LDA gives pyrargyrite Ag3SbS3 (R3c) (-2.4% biaxial strain in the (0001) plane) a strain perpendicular to the (0001) plane of 4.235 %.
PBE+D3(BJ) predicts that In4Te2SeS (P3m1) (-4.5% biaxial strain in the (0001) plane) has a strain perpendicular to the (0001) plane of 2.791 %.
PBEsol gives SiC (P63mc) (+1% biaxial strain in the (0001) plane) a strain perpendicular to the (0001) plane of -0.205 %.
r²SCAN gives ZrOs₂ (P6₃/mmc) (-2.4% biaxial strain in the (0001) plane) a strain perpendicular to the (0001) plane of 2.435 %.
PBEsol gives ScInO₃ (R-3) (-1% biaxial strain in the (0001) plane) a strain perpendicular to the (0001) plane of 0.823 %.
LDA gives Hf₂Ru₂AsP (P-6) (+2% biaxial strain in the (0001) plane) a strain perpendicular to the (0001) plane of -2.006 %.
PBEsol predicts that 3R-calcium disilicide (+1.2% biaxial strain in the (0001) plane) has a strain perpendicular to the (0001) plane of -0.477 %.
PBE predicts that Ga3PAs2 (P3m1) (+1.5% biaxial strain in the (0001) plane) has a strain perpendicular to the (0001) plane of -0.603 %.
PBE gives ilmenite sodium antimonate (R-3) (+2.4% biaxial strain in the (0001) plane) a strain perpendicular to the (0001) plane of -1.218 %.
PBE predicts that Zn₅Ge (R32) (+0.75% biaxial strain in the (0001) plane) has a strain perpendicular to the (0001) plane of -1.015 %.
PBEsol gives Al2NP (P3m1) (+1% biaxial strain in the (0001) plane) a strain perpendicular to the (0001) plane of -0.509 %.
rev-vdW-DF2 predicts that HfReS₂Se₂ (P-6m2) (+3.6% biaxial strain in the (0001) plane) has a strain perpendicular to the (0001) plane of -1.148 %.
PBEsol gives Nd₂AlGaO₆ (R-3) (-1.5% biaxial strain in the (0001) plane) a strain perpendicular to the (0001) plane of 0.998 %.
LDA predicts that RuCoNiSi₆ (P3m1) (+0.75% biaxial strain in the (0001) plane) (remark: doubtful) has a strain perpendicular to the (0001) plane of -0.540 %.
PBE gives Ti₃HfCN₃ (R3m) (+2% biaxial strain in the (0001) plane) a strain perpendicular to the (0001) plane of -1.200 %.
r²SCAN gives Ta₃Nb₅N₈ (P3m1) (-0.8% biaxial strain in the (0001) plane) a strain perpendicular to the (0001) plane of 0.283 %.
PBE+D3(BJ) gives NbSeTe (P3m1) (-3.6% biaxial strain in the (0001) plane) a strain perpendicular to the (0001) plane of 3.296 %.
PBEsol predicts that anti-CdI2-type tantalum hemicarbide (-1% biaxial strain in the (0001) plane) has a strain perpendicular to the (0001) plane of 0.598 %.
PBEsol predicts that K4InTaCl12 (R-3m) (+1.5% biaxial strain in the (0001) plane) has a strain perpendicular to the (0001) plane of -1.004 %.
r²SCAN+rVV10 predicts that Zn₃GeO₄ (R3m) (+1.5% biaxial strain in the (0001) plane) has a strain perpendicular to the (0001) plane of -1.173 %.
PBE gives WMoZn₁₂ (R-3m) (-1.5% biaxial strain in the (0001) plane) a strain perpendicular to the (0001) plane of 0.788 %.
PBEsol predicts that PdNiAu2Sn4 (P-3m1) (+1.2% biaxial strain in the (0001) plane) has a strain perpendicular to the (0001) plane of -1.158 %.
PBE+D3(BJ) predicts that Sb₁₆Te₃ (R-3m) (+1% biaxial strain in the (0001) plane) has a strain perpendicular to the (0001) plane of -1.070 %.
PBEsol predicts that NiHgAl₄ (R-3m) (-3% biaxial strain in the (0001) plane) has a strain perpendicular to the (0001) plane of 3.298 %.